DFT results

GGA-PBE run on Li2ZnVO4 (P-6m2) finished: density of states within about 0.4 eV of the Fermi level = 0.124 states/eV per atom
GGA-PBE run on NbW2VS8 (Pmm2), neutral vanadium antisite on the W site (site 2 of 2), cell size N_atoms = 24 finished: density of states within about 0.4 eV of the Fermi level = 0.412 states/eV per atom, spin polarisation near the Fermi level = -11.23 %, net spin moment of the cell = 2.76 μB, largest spin moment on one atom = 1.050 μB
RPBE run on Ti2CN (R-3m) finished: density of states within about 0.4 eV of the Fermi level = 0.336 states/eV per atom
GGA-PBE run on Al9NbTa2 (C2/m) finished: density of states within about 0.4 eV of the Fermi level = 0.162 states/eV per atom
r²SCAN run on Zn6VTi (P4/mmm) finished: density of states within about 0.4 eV of the Fermi level = 0.568 states/eV per atom
rVV10 run on Nb2Ti3CN4 (Cm), neutral vacancy on the Nb sublattice (V(Nb)) (next to 2 C and 4 N), cell size N_atoms = 30 finished: density of states within about 0.4 eV of the Fermi level = 0.337 states/eV per atom
GGA-PBE run on Hf4Zr3Sn (Pmm2), neutral Zr vacancy (site 3 of 3), 32-atom cell finished: density of states within about 0.4 eV of the Fermi level = 0.992 states/eV per atom
GGA-PBE run on In3Pt2Mg (R3m), Au at the Pt position (Au(Pt)) (next to 5 In and 3 Mg), 1 in every 8 substituted finished: density of states within about 0.4 eV of the Fermi level = 0.384 states/eV per atom